Computed values

| Formula | Space group | Case | Method | Remark | Result |
|---|---|---|---|---|---|
| missing gallium atom with 2 added H near the interface of amorphous Al2O3 on amorphous InGaZnO4 | - | 2.2 Å deep in a-InGaZnO4, measured from interface 1 | HSE06 hybrid DFT | one site in one model | net spin moment of the cell at charge +1 0.00 μ_B |
| antiferrodistortive SrTiO3 | - | ruthenium-for-titanium substitution, charge 0, spin 1, about C1 symmetry, nucleus: O with 1 Ru at 1.90 Å, 1 Ti at 2.07 Å and 3 Sr at 2.65 to 2.77 Å, 1.9 Å from the atom with the most spin | r2SCAN on HSE06 geometries | some of the distortion may be the host's own | ¹⁷O quadrupolar coupling constant C_Q -3.32 MHz; Voronoi spin population of the atom 0.211 electrons |
| α-quartz SiO2 | P3_221 | complex of a boron-for-silicon substitution and a hafnium-for-silicon substitution, charge 0, spin 1/2, about C1 symmetry, nucleus: Si with 4 O at 1.60 to 1.62 Å, 3.35 Å from the atom with the most spin | DD-PBE0 on HSE06 geometries | - | Voronoi spin population of the atom 0.000 electrons |
| MoB | I4_1/amd | - | GGA-PBEsol | not checked against measurements | (ħω_p,a)² 33.9 eV²; (ħω_p,c)² 22.9 eV² |
| A-type La2O3 | - | complex of a nitrogen-for-oxygen substitution and hydrogen at an interstitial site, charge -1, spin 1/2, on the O site with 6 La at a mean 2.73 Å, about C3v symmetry, nucleus: La with 7 O at 2.30 to 2.78 Å, 4.6 Å from the atom with the most spin, mean of 3 alike | r2SCAN on HSE06 geometries | hardly checked against measurements for such a metal; this charge is never the stable one; the orbital term is left out, and may be large; the isotropic part lacks core polarization | ¹³⁹La isotropic hyperfine coupling constant 16.2 MHz; ¹³⁹La dipolar hyperfine term A_dip (A∥ = A_iso + 2A_dip) -0.34 MHz |
| HF-modified H-Si(110) (originally one H on each top Si, 3.2 HF/nm² added) | - | recoil ejection of SiH2F from the surface, one run with SiH2F recoiling as a unit at an initial 5.3 eV along the outward normal, bound to the surface by 1 Si–Si bond, its Si starting 0.95 Å below the uppermost atom, 1.25 nm² supercell at 0 K | r2SCAN molecular dynamics | - | rise in potential energy 11.8 fs into the simulation 0.61 eV; rise in potential energy 23.8 fs into the simulation 1.33 eV; rise in potential energy 38.8 fs into the simulation 1.91 eV; rise in potential energy 55.3 fs into the simulation 2.45 eV; rise in potential energy 77.8 fs into the simulation 3.26 eV; rise in potential energy 109.3 fs into the simulation 4.04 eV |
| LaF3(0001) | - | ligand transfer F* + HCOOH → HCOO* + HF, which hands HCOO to a top La atom (originally bonded to 9 F), 1.33 nm² supercell | transition-state theory on ωB97M-V//r2SCAN+rVV10 | r2SCAN+rVV10 missed its lab check on barriers; a lower path may exist; the products lie above the transition state; the saddle may be that of another motion | log10 of the rate of passing over the activation barrier in s⁻¹ per available site, gas reactant at 1 Torr, 350 °C 4.3; log10 of the first-order rate constant in s⁻¹ for reaction of the adsorbed reactant at 150 °C 6.6; log10 of the first-order rate constant in s⁻¹ for reaction of the adsorbed reactant at 250 °C 7.7; log10 of the first-order rate constant in s⁻¹ for reaction of the adsorbed reactant at 350 °C 8.4 |
| Si0.5Ge0.5(100), with OH on each dimer's Si and H on its Ge, on alternate sides of the row | - | etch step (*GeH)(*Si)2Si(OH) + HF(g) + HF(g) → (*GeH)(*Si)SiF(OH) + *SiH + HF(g) (HF breaking the Si-Si back bond, with a second HF as the proton's relay), at the Si that starts bonded to O at 1.66, Si at 2.35, Si at 2.36 and Ge at 2.47 Å, whose 2.35 Å bond breaks, 1.22 nm² cell | transition-state theory on r2SCAN+rVV10 | this method missed its lab check on barriers; one random arrangement of the alloy | base-10 logarithm of the first-order rate constant in s⁻¹ for reaction of the adsorbed reactant at 25 °C -9.0; base-10 logarithm of the first-order rate constant in s⁻¹ for reaction of the adsorbed reactant at 250 °C 0.2; base-10 logarithm of the first-order rate constant in s⁻¹ for reaction of the adsorbed reactant at 600 °C 5.1 |
| V_O + H near the interface of o-HfO2(100) on amorphous SiO2 | - | in o-HfO2, 0.7 Å away from interface 1 | HSE06 hybrid DFT | one site in one model; this method missed its lab check | E_t − E_V (+1/-1, o-HfO2) 5.55 eV |
| one Ca atom on free-standing monolayer 1T-TiS2 with two S vacancies, one in each face and as close as they can be | - | where it lands | r2SCAN+rVV10 | the spin state depends on the k-mesh | Hirshfeld atomic spin moment, Ca 0.01 μ_B; total spin moment M_tot 4 μ_B |
| bare monoclinic HfO2(001) | - | F atom (bonded to W; one of 2 alike) of intact adsorbed WF6, coverage 0.95 per nm² | r2SCAN ΔSCF on r2SCAN+rVV10 geometries | its lab check passed, but had no case like this; the surface is metastable, as it has a lower form; at best metastable, as a reacted form is lower; a bond of the surface opens; less sure, as electrons probably drifted into a level that the hole pulls down | F 1s core-level binding energy (CLBE, from the surface's pre-adsorption vacuum level, aligned to one measured peak) 691.99 eV |
| 2H-WSe2 | P6_3/mmc | complex of a nitrogen-for-selenium substitution and a selenium-site vacancy, 2H polytype, at the measured lattice, charge +1, C3v symmetry, local vibrational mode: the 2nd highest of 2 | HSE06 hybrid DFT | - | harmonic vibrational wavenumber 431 1/cm |
| a-InGaZnO (In:Ga:Zn = 2:1:3) | - | O atom (bonded to 2 In and 2 Zn; 3.77 Å from the defect) at interstitial H (charge +1; as a hydroxyl; nearest metals Zn at 2.3 Å, Zn at 2.5 Å, Zn at 2.5 Å, Zn at 2.6 Å and Ga at 2.8 Å) | r2SCAN meta-GGA | not checked against measurements; a learned potential made the glass; without the cell's charged background, about 0.2 eV higher per unit of positive charge; with the core hole its sign may differ | O 1s binding energy shift in the initial-state approximation, relative to the O mean in the pristine film -0.05 eV; O 1s binding energy shift in the initial-state approximation, relative to the same atom without the defect 0.11 eV |
| WO3 | P2_1/c | cadmium-for-tungsten substitution | HSE06 hybrid DFT | a charge may not be stable | zero-phonon line (ZPL) for electron capture at q = +1 1.72 eV; lattice reorganization energy λ (e⁻ capture, initial q = +1) 1.50 eV |
| interstitially incorporated O close to where the SiO2 film meets the 4H-SiC(1-100) substrate | - | within amorphous SiO2, 0.1 Å off interface 2, attached to 3 Si in charge state q = +2, to 2 Si in charge state q = -2 | HSE06 hybrid DFT | one site in one model; a metastable level; its rebonding leaves an atom further out short of a bond; its depth differs with its charge; this method missed its lab check | vertical -1 → -2 trap level referenced to the VBM of 4H-SiC 3.44 eV; energy gained by relaxing the defect in charge state -2 from the geometry of charge state -1 0.65 eV; vertical -2 → -1 trap level referenced to the VBM of 4H-SiC 2.22 eV; energy gained by relaxing the defect in charge state -1 from the geometry of charge state -2 0.58 eV; 1D configuration coordinate offset ΔQ, charge states -1/-2 1.8 amu^½ Å |
| gas-phase addition Nb((CH3)3CN)(N(CH3)2)3 + BH3 → NbH(BH2NC(CH3)3)(N(CH3)2)3 | - | - | transition-state theory with Eckart tunneling on PBE0-D3(BJ)//ωB97X-D3(BJ) | not checked against measurements; in ωB97M-V at 300 °C it's limited by collisions, so only an upper bound; part of the path wasn't followed, so the barrier may be higher; a lower saddle may exist; overstated, as the saddle lies below the reactants; may be far slower at low pressure; the pair may be trapped as a complex | log10 of the bimolecular rate constant in cm³/(molecule·s) at 100 °C (high-pressure limit) -9.2; log10 of the bimolecular rate constant in cm³/(molecule·s) at 200 °C (high-pressure limit) -9.2; log10 of the bimolecular rate constant in cm³/(molecule·s) at 300 °C (high-pressure limit) -9.1; log10 of the bimolecular rate constant in cm³/(molecule·s) at 400 °C (high-pressure limit) -9.1 |